Computed values

Within r²SCAN, a Zn atom (bonded to 4 O; 3.50 Å from the defect) at an O vacancy holding one H (charge +1; as H on metal; the missing O was bonded to 1 In, 1 Ga and 1 Zn; nearest metals Zn at 1.9 Å, In at 2.1 Å, Ga at 2.7 Å, Zn at 3.4 Å and Zn at 3.4 Å) in low-density amorphous InGaZnO<sub>4</sub> (5.53 g/cm³) (remark: such values missed their lab check; a learned potential made the glass; includes a lasting rearrangement of the glass) is found to have a C_Q(⁶⁷Zn) of 31.0 MHz and a η<sub>Q</sub> of 0.57.